Calculated properties

DD-PBE0 on HSE06 geometries gives Ca on Al's site next to interstitial H in wurtzite AlN (P63mc) (charge +1, spin 1/2, about C1 symmetry, nucleus: Al with 4 N at 1.85 to 1.94 Å, 1.94 Å from the atom with the most spin) (remark: the isotropic part lacks core polarization) a ²⁷Al isotropic hyperfine coupling constant of -22.0 MHz and a b(²⁷Al) = (A∥ − A_iso)/2 of 1.07 MHz. hybrid DFT (HSE06) gives the C-Ga pair (C_{Al}–Ga_{Al}) in alpha-alumina (charge +2, spin 1/2, about C1 symmetry, nucleus: Al with 5 O at 1.80 to 1.94 Å, 1.88 Å from the atom with the most spin) (remark: the isotropic part lacks core polarization) a ²⁷Al isotropic hyperfine coupling constant of -19.0 MHz and a b(²⁷Al) = (A∥ − A_iso)/2 of 1.07 MHz.